First-principles data

Compound; Case; Theory; Remark; Result
C2H6 adsorbed on bare Ru(0001); coverage 0.99 per nm², intact; vdW-DF2; the same calculation in r2SCAN+rVV10 missed its lab check; E_slab+ads − E_slab − E_ads,free -0.22 eV
PF3 adsorbed on Al/Rh-terminated RhAl(110); -; rev-vdW-DF2; this method missed its lab check; "chemisorption or physisorption energy (negative if bound) -1.74 eV; formation energy referenced to gas-phase HF, PH3 and H2 -3.14 eV"
TiF4 on an initially clean (111) surface of CoSi2, topmost layers Si-Co-Si; adsorbed without dissociation, 0.91/nm²; vdW-DF2; not checked against measurements; E_slab+ads − E_slab − E_ads,free -0.07 eV
SiH2Cl2 adsorbed on bare β-Si3N4(0001); coverage 0.67 per nm², intact; RPBE-D3//r2SCAN+rVV10; "not checked against measurements; partly dissociated, with a bond stretched by over 18%; the surface is metastable, as it has a lower form; at best metastable, as a reacted form is lower in r2SCAN+rVV10"; E_slab+ads − E_slab − E_ads,free -2.94 eV
CoCp(CO)2 adsorbed on Si(111), with one H on each top Si atom; adsorbed without dissociation, 0.87/nm²; rev-vdW-DF2//r2SCAN+rVV10; not checked against measurements; E_slab+ads − E_slab − E_ads,free -0.37 eV
NH3 on Cl-functionalized α-cristobalite SiO2(101) (4.9 Cl per nm²); adsorbed without dissociation, 0.61/nm²; RPBE-D3//r2SCAN+rVV10; not checked against measurements; E_slab+ads − E_slab − E_ads,free -0.22 eV
freestanding MoS2 monolayer with adsorbed ZrCl4; adsorbed without dissociation, 0.72/nm²; RPBE-D3//r2SCAN+rVV10; not checked against measurements; E_slab+ads − E_slab − E_ads,free -0.49 eV
AlH3 adsorbed on the Ni (111) facet; -; RPBE//rev-vdW-DF2; the same calculation in rev-vdW-DF2 missed its lab check; "chemisorption or physisorption energy (negative if bound) -1.70 eV; ΔEf vs. Al(s) and H2(g) -0.40 eV"
CH3CH2CHCH2 adsorbed at the (011) face of PtSi with Si termination (axis convention b < a < c); -; rev-vdW-DF2; this method missed its lab check; "chemisorption or physisorption energy (negative if bound) -1.82 eV; ΔE_form (ref. CH4(g) and H2(g)) 1.64 eV"
HBr adsorbed on the clean Rh(111) surface; adsorbed without dissociation, 1.01/nm²; r2SCAN+rVV10; "this method missed its lab check; at best metastable, as a reacted form is lower in r2SCAN+rVV10"; E_slab+ads − E_slab − E_ads,free -0.57 eV
surface-bound WBr4 on silicon-terminated tetragonal WSi2(112); -; rev-vdW-DF2; "this method missed its lab check; the surface itself rearranges"; "chemisorption or physisorption energy (negative if bound) -3.27 eV; formation energy referenced to solid W and gas-phase HBr and H2 -3.36 eV"
HCl adsorbed on fluorinated rutile TiO2(110) with 5.2 terminal and 5.2 bridging F per nm²; adsorbed without dissociation, 0.87/nm²; RPBE-D3//r2SCAN+rVV10; "not checked against measurements; depends on the slab's thickness; the surface is metastable, as it has a lower form"; E_slab+ads − E_slab − E_ads,free -0.20 eV
F(ads) on Ir(211); -; r2SCAN+rVV10//rev-vdW-DF2; the same calculation in rev-vdW-DF2 missed its lab check; "chemisorption or physisorption energy (negative if bound) -4.19 eV; ΔE_form (ref. HF(g) and H2(g)) -0.52 eV"
CH3F on hydroxylated monoclinic ZrO2(-111) with 4.5 bridging OH per nm²; adsorbed without dissociation, 0.75/nm²; HSE06-D3//r2SCAN+rVV10; not checked against measurements; E_slab+ads − E_slab − E_ads,free -0.58 eV
B2H6 adsorption on fluorinated β-Ga2O3(010) (2.9 F_t and 8.7 F_br per nm²); adsorbed without dissociation, 0.73/nm²; HSE06-D3//r2SCAN+rVV10; "not checked against measurements; the surface is metastable, as it has a lower form"; E_slab+ads − E_slab − E_ads,free -0.59 eV
CH2CNH on the Si-terminated (10-12) surface of TaSi2; -; RPBE//rev-vdW-DF2; the same calculation in rev-vdW-DF2 missed its lab check; "chemisorption or physisorption energy (negative if bound) -1.44 eV; formation energy referenced to gas-phase CH4, NH3 and H2 2.99 eV"
Al(CH3CH(CH2)CH3)2(N(CH3)2) adsorbed on Al-terminated Al3Ta(110); -; optB88-vdW//rev-vdW-DF2; the same calculation in rev-vdW-DF2 missed its lab check; "chemisorption or physisorption energy (negative if bound) -2.13 eV; E_f (vs. Al(s), CH4(g), NH3(g), H2(g)) 4.33 eV"
adsorbed TaCl5 species on the N-terminated (10-11) facet of ε-phase TaN; -; rev-vdW-DF2; this method missed its lab check; "chemisorption or physisorption energy (negative if bound) -4.15 eV; formation energy referenced to solid Ta and gas-phase HCl and H2 -8.12 eV"
H2S adsorbed on bare InP(110); coverage 0.68 per nm², intact; r2SCAN+rVV10; this method missed its lab check; E_slab+ads − E_slab − E_ads,free -0.89 eV
C6H6 on Si-terminated h-MoSi2(10-11); -; optB88-vdW//rev-vdW-DF2; the same calculation in rev-vdW-DF2 missed its lab check; "chemisorption or physisorption energy (negative if bound) -0.60 eV; ΔE_form (ref. CH4(g) and H2(g)) 5.68 eV"
Mo((CH3)3CN)2(N(CH3)2)2 adsorbed on Mo(110) precovered with 2.3 (CH3)3CN per nm²; A = 1.75 nm²; r2SCAN+rVV10//rev-vdW-DF2; the same calculation in rev-vdW-DF2 missed its lab check on clean surfaces; "chemisorption or physisorption energy (negative if bound) -2.18 eV; ΔΔE_ads vs. clean surface (positive = weaker binding) 3.10 eV"
fluorinated wz-ZnO(10-10) (11.9 F/nm²) with adsorbed H2O2; adsorbed without dissociation, 0.75/nm²; r2SCAN+rVV10; "not checked against measurements; the surface is metastable, as it has a lower form"; E_slab+ads − E_slab − E_ads,free -1.18 eV
HCl adsorbed on the W (110) facet; -; RPBE//rev-vdW-DF2; the same calculation in rev-vdW-DF2 missed its lab check; chemisorption or physisorption energy (negative if bound) 0.07 eV
SiH3I(ads) on HfSi(210) (Si-term., b < c < a); -; rev-vdW-DF2; "this method missed its lab check; some starts fell apart, so it may be short-lived"; "chemisorption or physisorption energy (negative if bound) -1.96 eV; formation energy referenced to gas-phase SiH4, HI and H2 -2.62 eV"